- 6H-perovskite NaBa3Ru2O9, lanthanum substituting for barium (site 1 of 2), substituted fraction x = 1/6: GGA-PBE (remark: not the ground state) lattice constant a 5.956 Å, lattice constant c 14.13 Å, mean distance from the doped site to its 12 nearest neighbours 2.908 Å, change in volume per atom -2.364 %